We ran r2SCAN+rVV10 with HSE06 band edges on a body-centered cubic Na(100)/trirutile ZnSb2O6(100) Schottky contact (remark: this method failed a lab check: a barrier's change between two metals on one substrate) and found that its n-type barrier height is -0.426 eV and its p-type barrier height is 3.24 eV.